First-principles data

compound; symmetry; theory; mean Bader charge (Tl) [e]; mean Bader charge (At) [e]; mean Bader charge (F) [e]
monoclinic Tl3AtF2; P21/m; r2SCAN+rVV10; 0.71; -0.55; -0.79